A two-dimensional crystal of Sb6SSe4Te4 was studied in LDA, where its calculated band gap equals 0.60 eV.

K6NbVSe8 (R3) was studied in r²SCAN, where its calculated band gap equals 1.58 eV.

MnFe3 (C2/m) (uniaxial strain ε = +0.75% along [100]) was studied in LDA, where its calculated band gap equals 0.00 eV.

Within r²SCAN, Mn2SSe (P-6m2) (at 15 GPa) (remark: doubtful: the result may owe much to the strain of another method's geometry) is found to have a density of electronic states g(E) within roughly 0.2 eV on either side of the Fermi level of 0.093 states/eV per atom and a maximum local spin moment of 3.165 μ_B.

Within GW (G0W0@PBEsol), GeSc2Se4 (I-4m2) is found to have a calculated band gap of 1.48 eV.

Within PET-MAD-S 1.6 (machine-learned potential), sphalerite (zinc sulfide) (uniaxial strain ε = +1% along [111]) is found to have a lowest zone-center optical phonon frequency (negative if imaginary) of 272.7 cm-1.

rock-salt germanium carbide was studied in AM05 (remark: doubtful: it includes the strain energy of another functional's geometry), where its total energy with respect to the R3m structure equals 787.9 meV atom⁻¹.

Zn2SeTe (R3m) was studied in MACE-MPA-0 (machine-learned potential), where its V/N equals 26.7 Å3/atom.